1. copper zinc fluoride (Cu2ZnF6) (space group Pnnm): r2SCAN hole mass (along b) 5.7 m_e, hole mass (along a) 11 m_e
2. barium yttrium silver telluride (BaYAgTe3) (space group P21/m): r2SCAN+rVV10 hole mass (along b) 0.26 m_e, hole mass (at 18° from the normal to the bc plane) 1.0 m_e, hole mass (at 18° from c) 2.9 m_e
3. As2Te2Se (space group R-3m): r2SCAN+rVV10 hole mass (in the ab plane) 0.32 m_e, hole mass (along c) 0.33 m_e
4. FrLuF4 (space group C2/c): r2SCAN hole mass (at 2° from a) 9.5 m_e, hole mass (at 2° from the normal to the ab plane) 43 m_e